Computed values

formula	symmetry	method	result
Ga$_3$BaGe	I4mm	r2SCAN	average Bader charge of Ba 1.25 e; average Bader charge of Ga -0.18 e; average Bader charge of Ge -0.71 e
CaTlNaBr$_4$	Imma	r2SCAN+rVV10	average Bader charge of Na 0.88 e; average Bader charge of Tl 0.69 e; average Bader charge of Ca 1.57 e; average Bader charge of Br -0.78 e
Cu$_2$Ni$_6$V	P$\bar{6}$2m	r2SCAN	average Bader charge of V 0.97 e; average Bader charge of Ni -0.16 e; average Bader charge of Cu 0.01 e
Co2RhIr2	P-3m1	r2SCAN	average Bader charge of Co 0.21 e; average Bader charge of Rh 0.08 e; average Bader charge of Ir -0.25 e
GeI$_2$ (germanium diiodide)	R$\bar{3}$m	r2SCAN+rVV10	average Bader charge of Ge 0.75 e; average Bader charge of I -0.37 e
ZnPdRhSr$_2$	Imm2	r2SCAN	average Bader charge of Sr 1.27 e; average Bader charge of Rh -1.27 e; average Bader charge of Pd -1.13 e; average Bader charge of Zn -0.15 e
Ni$_3$Co	I4/mmm	r2SCAN	average Bader charge of Co 0.20 e; average Bader charge of Ni -0.07 e
PdRuNb$_6$	I4/mmm	r2SCAN	average Bader charge of Nb 0.40 e; average Bader charge of Ru -1.26 e; average Bader charge of Pd -1.11 e